First-principles data

As2SO6 (P21212)
functional: r²SCAN+rVV10
root-mean-square displacement of arsenic atoms along a at 298 K: 0.122 Å
√⟨u_b²⟩ of As at 298 K: 0.125 Å
√⟨u_c²⟩ of As at 298 K: 0.120 Å
root-mean-square displacement of sulfur atoms along a at 298 K: 0.143 Å
√⟨u_b²⟩ of S at 298 K: 0.101 Å
√⟨u_c²⟩ of S at 298 K: 0.136 Å

PuSnBr5 (P-1, triclinic)
functional: r²SCAN+rVV10
average Bader volume per Pu atom: 21.2 Å³
average Bader volume per Sn atom: 24.4 Å³
average Bader volume per Br atom: 35.9 Å³

Sc4CoPd2 (R-3m, rhombohedral)
functional: r²SCAN with spin–orbit coupling
Co orbital moment for magnetization along [0.50 1 0.27]: 0.048 Bohr magnetons
orbital magnetic moment of cobalt with spins along the a axis: 0.048 Bohr magnetons

BaHgGa2Cl8 (R-3)
functional: r²SCAN+rVV10
electric field gradient (EFG) V_zz at mercury nuclei: -0.72 ×10²¹ V/m²
(V_xx − V_yy)/V_zz at the Hg site: 0.00

LiAuO2 (I4_122, tetragonal)
functional: r²SCAN
electric field gradient (EFG) V_zz at gold nuclei: 25.5 ×10²¹ V/m²
(V_xx − V_yy)/V_zz at the Au site: 0.40

RbGaCr2O8 (C2/m), Cr on Ga's site, in equilibrium with the phases into which the crystal would decompose
functional: r²SCAN with HSE06 band edges
remark: further charges may be stable
formation energy with the Fermi level at midgap: 0.03 eV

ZrTaCo2 (P2_1/m, monoclinic)
functional: r²SCAN
remark: The state that began with all its spins parallel has moments of quite other sizes, and lies 28 meV per spin above this order in r2SCAN, which is far less than in the model. So its spins don't follow the model, and none of these values can be relied on
Weiss temperature: -130 K
smallest spin wave velocity: 56 km s⁻¹

Pd3Au3In (R-3m)
functional: r²SCAN
absolute value of eQV_zz/h at the gold nucleus: 231 MHz
max. NQR freq. (Au): 116 MHz

wolframite-type magnesium molybdate (P2/c, monoclinic), Mg and Mo on each other's sites, charge: 0
functional: r²SCAN
energy required to interchange two atoms on nearby lattice sites: 3.88 eV

RuIr (Pmma, orthorhombic), 193Ir Mössbauer spectrum
functional: r²SCAN
Ir Mössbauer ΔE_Q: 0.09 mm/s
electric field gradient (EFG) V_zz at iridium nuclei: 0.54 ×10²¹ V/m²
(V_xx − V_yy)/V_zz at the Ir site: 0.38

BiAsTe3 (R-3m, rhombohedral), random alloy
functional: HSE06
energy gap E_g from the VBM to the CB valley at k ≈ (0, 0.1, 1.18): 0.98 eV

TaVRhPt (Pmmm, orthorhombic)
functional: r²SCAN with spin–orbit coupling
magnetocrystalline anisotropy constant: 0.15 MJ/m³
MAE: 0.056 meV per magnetic atom

Li3Mg2IrO6 (C2/m, monoclinic)
functional: r²SCAN shifted to the HSE06 gap
589 nm refractive index: 1.05

SrRhO3 (Cmcm, orthorhombic)
functional: r²SCAN
magnetic ordering (Curie) temperature: 148 K
spin wave stiffness parameter D_sw: 166 meV Å²
micromagnetic exchange stiffness: 1.1 pJ/m

amorphous GaO (atomic ratio Ga:O = 40:60), Cu replacing Ga
functional: HSE06
remark: this method missed its lab check; a learned potential made the glass
site-to-site standard deviation of the vertical transition level (0 → -1) relative to the valence band maximum: 0.32 eV
site-to-site standard deviation of the vertical transition level (-1 → 0) relative to the valence band maximum: 0.18 eV
site-to-site standard deviation of the vertical transition level (-2 → -1) relative to the valence band maximum: 0.39 eV

CdIn4P4Se (R3m, rhombohedral), Gd replacing Cd, in the growth that favours it most
functional: r²SCAN+rVV10 with HSE06 band edges
formation energy (charge +1, Fermi level at VBM): 0.54 eV
formation energy (charge 0, Fermi level at VBM): 1.78 eV

HZO (P-4m2, tetragonal), Zr vacancy
functional: r²SCAN with HSE06 band edges
(4+/3+) charge transition level above the VBM: 1.22 eV
(4+/3+) charge transition level below the CBM: 4.73 eV
(+/−) charge transition level above the VBM: 1.71 eV
(+/−) charge transition level below the CBM: 4.25 eV

Sr2CaPt2 (Immm, orthorhombic)
functional: r²SCAN
electric field gradient (EFG) V_zz at platinum nuclei: -17.1 ×10²¹ V/m²
(V_xx − V_yy)/V_zz at the Pt site: 0.92

BaLaAuSe2S (Cmcm, orthorhombic)
functional: HSE06 with spin–orbit coupling
intrinsic a-axis thermopower at 900 K: -329 μV K⁻¹
thermoelectric power of the undoped crystal parallel to the b axis at 900 K: 5 μV K⁻¹
thermopower S (undoped, c direction, 900 K): -290 μV K⁻¹

ScHf2Fe (Cmcm, orthorhombic)
functional: r²SCAN with spin–orbit coupling
magnetocrystalline anisotropy constant: 2.20 MJ/m³
MAE: 1.1 meV per magnetic atom

Mg3Ru2IrSn3 (P-62m, hexagonal), 193Ir Mössbauer spectrum
functional: r²SCAN
Ir Mössbauer ΔE_Q: 2.76 mm/s
electric field gradient (EFG) V_zz at iridium nuclei: 17.9 ×10²¹ V/m²
(V_xx − V_yy)/V_zz at the Ir site: 0.00

CrAu8Zn2 (C2/m, monoclinic)
functional: r²SCAN with spin–orbit coupling
m_orb(Cr) for M ∥ [3 0 −4]: -0.024 Bohr magnetons
Cr orbital magnetic moment (spin quantization axis along b): -0.026 Bohr magnetons

Rb6OsF12 (R-3)
functional: r²SCAN
electric field gradient (EFG) V_zz at osmium nuclei: 1.47 ×10²¹ V/m²
(V_xx − V_yy)/V_zz at the Os site: 0.00

CaIrGa4 (Pmma, orthorhombic)
functional: r²SCAN
electric field gradient (EFG) V_zz at iridium nuclei: 1.52 ×10²¹ V/m²
(V_xx − V_yy)/V_zz at the Ir site: 0.85

Sr2NiIr3Si4 (P-4m2, tetragonal)
functional: r²SCAN
rigidity modulus: 42.6 GPa
Young's modulus E: 116 GPa
Poisson's coefficient ν: 0.36
inverse volume compressibility: 133 GPa
elastic anisotropy (universal index): 0.91

BaAuZn (P6_3/mmc, hexagonal), 197Au Mössbauer spectrum
functional: r²SCAN
Au Mössbauer ΔE_Q: 2.78 mm/s
electric field gradient (EFG) V_zz at gold nuclei: 26.2 ×10²¹ V/m²
(V_xx − V_yy)/V_zz at the Au site: 0.00

Nb2RhIr (P4/mmm, tetragonal)
functional: r²SCAN
electric field gradient (EFG) V_zz at iridium nuclei: 6.08 ×10²¹ V/m²
(V_xx − V_yy)/V_zz at the Ir site: 0.00
absolute value of eQV_zz/h at the iridium nucleus: 120 MHz
max. NQR freq. (Ir): 60.0 MHz

La3Ir2Ga4 (C2/m, monoclinic)
functional: r²SCAN
electric field gradient (EFG) V_zz at iridium nuclei: 38.2 ×10²¹ V/m²
(V_xx − V_yy)/V_zz at the Ir site: 0.60
absolute value of eQV_zz/h at the iridium nucleus: 755 MHz
max. NQR freq. (Ir): 399 MHz

Fr2MoF5 (P4/mmm, tetragonal)
functional: r²SCAN with spin–orbit coupling
orbital moment of Mo for c-axis magnetisation: -0.061 Bohr magnetons
orbital magnetic moment of molybdenum with spins along the a axis: -0.070 Bohr magnetons

Sc3ZrIr (C2/m, monoclinic)
functional: r²SCAN
absolute value of eQV_zz/h at the iridium nucleus: 181 MHz
max. NQR freq. (Ir): 103 MHz

orthorhombic lead zirconate, interstitial O
functional: r²SCAN with HSE06 band edges
remark: From another starting structure this defect rearranged the whole cell, so a lower form exists, its energies are upper limits, and its levels may be wrong
0–0 transition energy for electron capture starting from charge state +2: 2.70 eV

ZrFeIr4Zn2 (P4/mmm, tetragonal)
functional: r²SCAN
electric field gradient (EFG) V_zz at iron nuclei: 0.05 ×10²¹ V/m²
(V_xx − V_yy)/V_zz at the Fe site: 0.00